{"formula": "a single Ti adatom on Cu(110)", "xc": "transition-state theory on r2SCAN+rVV10", "remark": "this method missed its lab check on barriers; the adatom is metastable, as it's lower once it enters or rearranges the surface", "rate per path of hopping in the easiest direction (25 °C) [s⁻¹]": 4.9e+08, "rate per path of hopping in the easiest direction (100 °C) [s⁻¹]": 2.8e+09, "rate per path of hopping in the easiest direction (250 °C) [s⁻¹]": 2e+10, "rate per path of hopping in the easiest direction (400 °C) [s⁻¹]": 5.9e+10}
{"formula": "isolated Cu adatom on one pseudomorphic Cu layer grown on Ru(0001)", "xc": "transition-state theory on PBEsol with r2SCAN+rVV10's prefactor", "remark": "not checked against measurements; the added element's arrangement is assumed", "rate per path of hopping in the easiest direction (25 °C) [s⁻¹]": 7.2e+10}